Calculated properties

At the DFT-r2SCAN level, Y2Cu3Ga (Imm2) shows an avg. Bader vol. (Y) of 16.4 Å³, an avg. Bader vol. (Cu) of 20.1 Å³ and an avg. Bader vol. (Ga) of 22.1 Å³. According to DFT-r2SCAN, Hf3CP2 (P-3m1, trigonal) has an avg. Bader vol. (Hf) of 12.5 Å³, an avg. Bader vol. (C) of 15.3 Å³ and an avg. Bader vol. (P) of 21.6 Å³. According to r²SCAN+U+rVV10, VCaKCl6 (P-31c, trigonal) has an avg. Bader vol. (K) of 21.3 Å³, an avg. Bader vol. (Ca) of 13.2 Å³, an avg. Bader vol. (V) of 9.4 Å³ and an avg. Bader vol. (Cl) of 33.8 Å³. At the DFT-r2SCAN level, Zn5Rh6Y (Immm, orthorhombic) shows an avg. Bader vol. (Y) of 12.3 Å³, an avg. Bader vol. (Rh) of 17.2 Å³ and an avg. Bader vol. (Zn) of 11.2 Å³. At the r²SCAN+rVV10 level, 3R-WS2 (R3m) shows an avg. Bader vol. (W) of 12.7 Å³ and an avg. Bader vol. (S) of 20.8 Å³. According to DFT-r2SCAN, AlMo (P4/nmm, tetragonal) has an avg. Bader vol. (Mo) of 18.9 Å³ and an avg. Bader vol. (Al) of 11.5 Å³. At the r²SCAN+rVV10 level, HfAgBa2Se5 (Cmc21, orthorhombic) shows an avg. Bader vol. (Ag) of 22.1 Å³, an avg. Bader vol. (Ba) of 26.3 Å³, an avg. Bader vol. (Hf) of 13.8 Å³ and an avg. Bader vol. (Se) of 32.3 Å³. At the r²SCAN+rVV10 level, Ba2GeTe5 (Cm, monoclinic) shows an avg. Bader vol. (Ba) of 29.9 Å³, an avg. Bader vol. (Ge) of 20.7 Å³ and an avg. Bader vol. (Te) of 43.9 Å³.